Calculations on Ca4 Mg1(110) (space group P-42_1c) (19.9 Å thin film) with r2SCAN yield a computed E_g of 0.00 eV.
With HSE06, we obtain for a Na_Ca center (20-fold site) in Ca1 Ga1 Ni2 (space group C2/m) (sublattice concentration 1/9) a density of states within about 0.4 eV of the Fermi energy of 0.344 states/eV per atom.
With r2SCAN, we obtain for a neutral Au_Ag center in Ag2 Au9 Mn1 (space group P4/mmm) (24 atoms per supercell) (remark: not the ground state) a density of states within about 0.4 eV of the Fermi energy of 0.309 states/eV per atom, an electron spin polarization in an energy window around E_F of -11.25 %, a total magnetic moment per cell of 9.28 Bohr magnetons and a largest atomic spin magnetic moment of 4.471 Bohr magnetons.
With r²SCAN+rVV10, we obtain for Au substituting for Co (9-fold site) in ZrCoZn (space group P31m) (1 in 9) a density of states within about 0.4 eV of the Fermi energy of 0.748 states/eV per atom.
Calculations on Fe1 Mn2 Ni4 Pd4 Pt1 (space group P1) with PET-OMat-S (machine-learned potential) yield an E_f of -0.14 eV/atom.
Calculations on Ag1 Br3 Cl1 Cs2 Li1 (space group P4mm) with HSE06 yield an atomic volume of 34.8 A^3/atom.
Calculations on a neutral Ag vacancy in BaAg2BSe4 (space group I-42m) (32-atom cell, from the pure elements) with r2SCAN yield a formation energy E_f of 0.82 eV.
With r²SCAN+D3(BJ), we obtain for MgBe2Te3 (space group Cc) an average electron effective mass of 0.36 m_e.
With rVV10, we obtain for an Au_Ge center in orthorhombic CuGeO3 (sublattice concentration 1/6) (remark: not the ground state; doubtful: the cells may be in different spin or electronic states, so their differences needn't come from the stated change) a total magnetic moment per cell of 1 Bohr magnetons.
With SevenNet-0 (machine-learned potential), we obtain for CdHg2ZnS4 (space group I-42m) a Voigt–Reuss–Hill shear modulus of 16.40 GPa, a Young's modulus (Voigt–Reuss–Hill average) of 44.63 GPa, a C11 of 65.58 GPa, a C12 of 47.53 GPa, a C13 of 47.21 GPa and a C33 of 65.75 GPa.
Calculations on As1 Cd1 Sb1 Sn1 (space group Cm) with PBEsol yield a compression modulus of 45 GPa.
Calculations on B1 Ba4 O7 (space group P1) (dopants close together) with r2SCAN yield a computed maximum bandgap in the neighbourhood of the Fermi energy of 1.695 eV and a computed HOMO-LUMO gap of 0.319 eV.
With LDA, we obtain for a 2D sheet of S1 Se1 Sn1 (space group C2/c) (3 ML) (remark: doubtful) an average electron effective mass of 0.37 m_e.
Calculations on B1 Ga1 Ta4 (space group P4/mcc) with HSE06 yield a density of states within about 0.4 eV of the Fermi energy of 0.383 states/eV per atom.
Calculations on an Ir_P center in Ag3 P1 Se4 (space group Pmn2_1) (sublattice concentration 1/4) with r2SCAN yield an energy of substitution of 1.28 eV.
With PBEsol, we obtain for Ge1 O6 Ti2(001) (space group P4_2/mnm) (13.2 Å thin film) a specific surface energy of 1.92 J m⁻².
With HSE03, we obtain for Mn1 Pt2 Ta1(100) (space group I4/mmm) (7.7 Å thin film) a density of states within about 0.2 eV of the Fermi energy of 0.534 states/eV per atom, an electron spin polarization in an energy window around E_F of 5.08 % and a largest atomic spin magnetic moment of 4.592 Bohr magnetons.
Calculations on Ta3WMn2 (space group P4/mmm) with r²SCAN+rVV10 yield an atomic volume of 15.0 A^3/atom.
Calculations on Mo6 V1 (space group R-3m) with SevenNet-l3i5 (machine-learned potential) yield an E_f of -0.03 eV/atom.
With HSE06, we obtain for the (100) surface of Hf2Al (space group I4/mcm) (16.9 Å film) a computed E_g of 0.00 eV.
With MACE-MPA-0 (machine-learned potential), we obtain for Ta3NbRh12 (space group Im-3m) an E_f of -0.59 eV/atom.
With MACE-MPA-0 (machine-learned potential), we obtain for Cu1 F6 Ni1 Sr1(100) (space group C2) (8.1 Å thin film) a specific surface energy of 0.48 J m⁻².
With MACE-MPA-0 (machine-learned potential), we obtain for Co2 Mo4 Nb1 Ta2 (space group C2/m) a compression modulus of 216 GPa.
With r2SCAN, we obtain for a Pt_Ni center (12-fold site) in Ni5 Si1 Zr1 (space group P4/mmm) (sublattice concentration 1/20) an energy of substitution of -0.95 eV.
Calculations on a Ca_Mg center (next to 3 Ni and 5 Rh) in Mg4 Ni1 Rh3 (space group R-3m) (sublattice concentration 1/16) with AM05 yield a density of states within about 0.4 eV of the Fermi energy of 0.647 states/eV per atom.
Calculations on a neutral V_O center (site 4 of 4) in Ge1 O8 Ti1 Zr2 (space group P1) (36-atom host supercell, chemical potentials taken from the elemental phases) with PBEsol yield a formation energy E_f of 5.92 eV.
With GLLB-SC, we obtain for a Se_Si center in low cristobalite (SiO2) (sublattice concentration 1/8) a computed maximum bandgap in the neighbourhood of the Fermi energy of 6.470 eV and a computed HOMO-LUMO gap of 6.470 eV. As measured, undoped SiO2 (phase not stated) has a band gap of 9.0 eV (300 K).
Calculations on Li1 O1(010) (space group Pnma) (9.8 Å thin film) with r²SCAN+rVV10 yield a specific surface energy of 0.90 J m⁻².
Calculations on a neutral V_P center (site 4 of 6) in As1 In8 P6 Sb1 (space group Pm) (32-atom host supercell, chemical potentials taken from the elemental phases) with PBEsol yield a formation energy E_f of 2.42 eV.
With rev-vdW-DF2, we obtain for a Pb_Bi center in Bi1 Pt2 Se3 (space group R-3m) (sublattice concentration 1/4) a density of states within about 0.4 eV of the Fermi energy of 0.416 states/eV per atom.
Calculations on the (010) surface of Ca6Pt5Ag (space group Cmmm) (14.6 Å film) with HSE06 (remark: doubtful: it includes the strain energy of another functional's geometry) yield a specific surface energy of 0.74 J m⁻².
Calculations on Cs1 Rh1 S1 Se1 (space group R3m) with HSE06 (remark: doubtful) yield an average electron effective mass of 0.35 m_e.